Calculated properties

PBEsol gives tetragonal NbPdZn₂ [P4/mmm] a Debye temperature derived from elastic moduli of 283.4 K. HSE06 gives a neutral Ge vacancy (site 2 of 4) in Ge4SSe3 [Pc] (32-atom cell, from the pure elements) (remark: doubtful: it includes the strain energy of another functional's geometry) a formation energy of 1.31 eV. HSE06 gives the (010) surface of In3AsS2 [Immm] (11.1 Å film) an electron work function of 3.82 eV. SG4 predicts that the (10-10) surface of trigonal FrRb₂Br₃ [P-3m1] (8.6 Å film) has an IP of 4.78 eV. r2SCAN predicts that the (100) surface of monoclinic V₂MnPd₆ [C2/m] (8.1 Å film) has an average distance from each atom to its closest neighbor of 2.591 angstrom, a slab thickness d between the centres of the outermost atoms of 6.839 angstrom and a shortest interatomic distance of 2.540 angstrom. r2SCAN+SOC gives orthorhombic ZrNbTaAu₂ [Cmcm] (remark: doubtful: it includes the strain energy of another functional's geometry) a mixing energy relative to Nb₂TaAu₂ and Zr₂TaAu₂ in the I4/mmm structure of -6.733 meV atom⁻¹. r2SCAN gives the (001) surface of tetragonal Hf₂Ir [I4/mmm] (20.8 Å film) an average distance from each atom to its closest neighbor of 2.790 angstrom, a slab thickness d between the centres of the outermost atoms of 19.04 angstrom and a shortest interatomic distance of 2.673 angstrom. r2SCAN+D3(BJ)-ATM gives Pt substituting for Pd in hexagonal VPd₃ [P6₃/mmc] (1 in 18) a DOS near EF (about ±0.4 eV) of 0.742 states/eV per atom, a DOS spin polarization near EF of 51.88 %, a net spin magnetisation per cell of 7.552 μB and a maximum spin magnetic moment on a single atom of 1.413 μB. r2SCAN+rVV10 gives the (0001) surface of rhombohedral Ni₃Au₂In₂ [R-3m] (13.3 Å film) a DOS near EF (about ±0.2 eV) of 0.519 states/eV per atom. r2SCAN+D3(BJ)-ATM+SOC predicts that orthorhombic Sr₂Ir₄InGe₃ [C222] has a DOS near EF (about ±0.4 eV) of 0.422 states/eV per atom. SG4 predicts that the (110) surface of cubic RhInBi [F-43m] (11.4 Å film) (remark: doubtful: it includes the strain energy of another functional's geometry) has an E_surf of 0.87 J m⁻². LDA predicts that the (11-20) surface of trigonal ZrPd₂O₆ [P-31m] (10.2 Å film) has an E_vac − E_CBM of 6.53 eV.